Computed values

Sr2SnAsF3 (P3m1) / HSE06 with spin-orbit coupling / CBM k-linear spin-splitting strength (HSE06+SOC) 0.10 eV Å / HSE06 overall share of conduction-band-edge spins along a single axis 50 % / HSE06 lowest direct band gap minus fundamental band gap, both including spin–orbit coupling 0.00 eV / valley splitting at the valence band maximum (HSE06) 0.000 meV / proportion of Rashba-type spin texture at the CB edge calculated with HSE06 100 % / HSE06 Rashba fraction of the VBM spin texture 0.00 %
Bi2WO6 (Aea2) / HSE06 with spin-orbit coupling / CBM k-linear spin-splitting strength (HSE06+SOC) 0.53 eV Å / HSE06 overall share of conduction-band-edge spins along a single axis 92 % / HSE06 lowest direct band gap minus fundamental band gap, both including spin–orbit coupling 0.00 eV / HSE06-calculated overall uniaxial share of spin polarisation at the valence band edge 75 % / valley splitting at the valence band maximum (HSE06) 0.000 meV / proportion of Rashba-type spin texture at the CB edge calculated with HSE06 23 %
Cu2HgSiTe2S2 (C2) / HSE06 with spin-orbit coupling / CBM k-linear spin-splitting strength (HSE06+SOC) 0.20 eV Å / HSE06 overall share of conduction-band-edge spins along a single axis 82 % / HSE06 lowest direct band gap minus fundamental band gap, both including spin–orbit coupling 0.00 eV / HSE06-calculated overall uniaxial share of spin polarisation at the valence band edge 96 % / valley splitting at the valence band maximum (HSE06) 0.000 meV / proportion of Rashba-type spin texture at the CB edge calculated with HSE06 73 %